rVV10 predicts that N2S3O in Cc (at 2 GPa) (remark: without LO-TO splitting) has a highest zone-center phonon of 1009 cm⁻¹.
PBEsol predicts that Cs2RbGaF6 in R-3, rhombohedral has an electron effective mass of 0.45 electron masses.
SevenNet-0 (machine-learned potential) predicts that In2B2AsBi3 in C2, monoclinic (remark: doubtful: it relaxed to a cell whose proportions differ from the given one's by over 8%) has a lowest optical phonon at the zone centre (negative if imaginary) of 12.13 cm⁻¹.
OFR2 predicts that CuSi2 in P4/mmm, tetragonal has a volume of 13.9 Å³ per atom.
SCAN+rVV10 gives Ba2SrWO6 in C2/m a theoretical smallest direct gap of 3.432 eV.
PBEsol gives Mg6InSn in P4/mmm a formation energy of -0.13 eV per atom.
optB88-vdW gives NbTi3Si4 in Pm a volume of 15.1 Å³ per atom.
evGW@r2SCAN predicts that CsKRb2Li4Te4 in I4mm has a theoretical smallest direct gap of 4.316 eV.